Simulation summary

When interstitial F (F$_{i}$) in SnSe$_5$ in C2/m is calculated with r²SCAN+rVV10, against HSE06's band edges, the defect donor level below the conduction band edge is 0.16 eV, the E$_A$ − E$_V$ is 0.61 eV and the deepest defect level measured from the nearest band edge is 0.16 eV.